Simulation summary

tetragonal CaNiRhP2 [I4/mmm]; DFT-r2SCAN; g(E_F): 0.25 per eV per atom
LaNi2Ga3 [P6/mmm]; DFT-r2SCAN; g(E_F): 0.54 per eV per atom
ScZrCoGe2 [C2/m]; DFT-r2SCAN; g(E_F): 0.40 per eV per atom
MgPd2Ag6 [C2/m]; DFT-r2SCAN; g(E_F): 0.27 per eV per atom
orthorhombic WCr3B2 [Fmm2]; DFT-r2SCAN; g(E_F): 0.73 per eV per atom
orthorhombic Ba5Mg2Zn [Pbam]; DFT-r2SCAN; g(E_F): 0.96 per eV per atom
LiSc2SnO [P4/mmm]; DFT-r2SCAN; g(E_F): 0.36 per eV per atom
tetragonal WPd12Al3 [P4/mmm]; DFT-r2SCAN; g(E_F): 0.46 per eV per atom
tetragonal LaPt2Al4Si [P4/nmm]; DFT-r2SCAN; g(E_F): 0.38 per eV per atom
cubic ScHfNiCu [F-43m]; DFT-r2SCAN; g(E_F): 0.60 per eV per atom
rhombohedral RbSr3Cu4Cl12 [R32]; r²SCAN+U+rVV10; g(E_F): 0.66 per eV per atom
orthorhombic TiNb2Bi [Cmcm]; DFT-r2SCAN; g(E_F): 0.77 per eV per atom